Computed values

At the PBEsol level, Sr2NiAuP2 (space group P-6m2) shows a formation energy from the elements of -0.89 eV atom⁻¹.
At the HSE06 level, In4SnS3 (space group I4/mmm) shows a formation energy from the elements of -0.33 eV atom⁻¹.
At the PBEsol level, Ti2CO (space group P-3m1) shows a formation energy from the elements of -1.75 eV atom⁻¹.
At the TM level, ordered Y2Se1.5S1.5 (space group Pmc2_1) (remark: doubtful: it includes the strain energy of another functional's geometry) shows a formation energy from the elements of -2.10 eV atom⁻¹.
According to HSE06, W4Nb3 (space group I4/mmm) has a formation energy from the elements of -0.05 eV atom⁻¹.
According to r²SCAN, Y2LaSi6 (space group P6/mmm) has a formation energy from the elements of -0.60 eV atom⁻¹.
At the PBEsol level, Ga2At3 (space group I41/amd) (remark: doubtful) shows a formation energy from the elements of -0.27 eV atom⁻¹.
According to HSE06, Li5CdCu4 (space group Cmmm) has a formation energy from the elements of -0.06 eV atom⁻¹.
According to HSE06, Ca2PtSn (space group P4/mmm) (remark: doubtful: it includes the strain energy of another functional's geometry) has a formation energy from the elements of -0.76 eV atom⁻¹.
At the HSE06 level, SrCuFeB2 (space group I-4m2) (remark: doubtful) shows a formation energy from the elements of 0.23 eV atom⁻¹.
According to PBEsol, ordered Hg0.5Cd0.5S0.5Se0.5 (space group P6_3mc) has a formation energy from the elements of -0.39 eV atom⁻¹.
According to PBEsol, Zn2Sb2O7 (space group C2/m) has a formation energy from the elements of -1.30 eV atom⁻¹.
According to PET-OMAD-S (machine-learned potential), Ir3Cu (space group Pmmm) has a formation energy from the elements of 0.06 eV atom⁻¹.
At the PET-OMat-S (machine-learned potential) level, MoTiSi3C5 (space group P3m1) shows a formation energy from the elements of 0.03 eV atom⁻¹.
According to PET-OMAD-S (machine-learned potential), Mo2Al3 (space group Fdd2) has a formation energy from the elements of -0.10 eV atom⁻¹.
According to PBEsol, Cs5AuO2Te (space group P4/mmm) has a formation energy from the elements of -1.07 eV atom⁻¹.